Simulation summary

At the r2SCAN+rVV10 level, monoclinic (P21/c) HfO2 with Gd on 6.25% of the cation sites and compensating vacancies on 1.56% of the O sites (clamped to the polar phase's (111) plane at -1% biaxial strain, in its own lowest orientation, one quasi-random Hf30Gd2O63 cell) (remark: the monoclinic phase is strongly distorted) shows a mean Bader charge of Gd of 2.21 e.

At the r2SCAN+rVV10 level, Gd-doped antipolar orthorhombic Pbca ZrO2 with 12.5% Gd on the cation sites and 3.12% charge-compensating O vacancies on the O sites (Zr28Gd4O62 SQS supercell, one configuration, matched to the polar phase's (111) plane at 0% biaxial strain, own lowest-energy orientation) shows a mean Bader charge of Gd of 2.21 e, a mean Bader charge of Zr of 2.68 e and a mean Bader charge of O of -1.35 e.